DFT results

r²SCAN predicts that Pb2Pa2O7 in Cc has a density of 8.55 g cm⁻³, a decomposition energy (negative if stable) of 62 meV per atom and a cohesive energy per atom of 6.36 eV/atom.
HSE predicts that Sm₂C₂Te in C2/m, #12 has a density of 7.11 g cm⁻³ and a decomposition energy (negative if stable) of -56 meV per atom.